DFT results

crystal  case  theory  remark  result
amorphous In-Ga-Zn oxide (In:Ga:Zn = 1:1:2)  In atom (neighbours O at 2.02, 2.03, 2.09 and 2.13 Å; nearest metal Zn at 3.19 Å; 5.48 Å from the defect) at an O vacancy with one H 3.4 Å away (charge 0; as H on metal; the missing O was bonded to 1 Ga and 3 Zn; the metals nearest to the vacant site are Zn at 1.8 Å, Ga at 1.8 Å, Zn at 2.9 Å, Zn at 3.4 Å and Zn at 3.4 Å)  HSE06 on r2SCAN geometries  a learned potential made the glass; this form is never the stable one in HSE06  site-projected s spin magnetisation (PAW sphere) 0.001 electrons; p component of the local spin magnetization in the PAW sphere 0.001 electrons; d-orbital spin population in the atom's PAW sphere 0.000 electrons
amorphous InGaZnO4 quenched at 270 K/ps  O atom (neighbours Ga at 1.85 Å (which has 4 O), Zn at 2.23 Å (5 O), In at 2.23 Å (3 O), In at 2.25 Å (5 O); 4.51 Å from the defect) at an O vacancy holding one H (charge 0; as H on metal; the missing O was bonded to 1 In and 3 Zn; nearest metals Zn at 1.9 Å, Zn at 2.1 Å, Zn at 2.3 Å, In at 2.5 Å and Ga at 3.7 Å)  r2SCAN  a learned potential made the glass; the structure isn't a minimum in HSE06; this form is never the stable one in HSE06  site-projected s spin magnetisation (PAW sphere) 0.011 electrons; p component of the local spin magnetization in the PAW sphere 0.075 electrons